Computed values

Task: estimate the RPBE at r²SCAN's lattice result for a Sc–N defect pair (Sc_Hf–N_O) in o-HfO2 (space group Pca21, #29) (charge state +3, 3-fold coordinated O site, C1 symmetry).
Answer: mean distance from N to 2 O neighbours (for the defect's N) 1.372 Å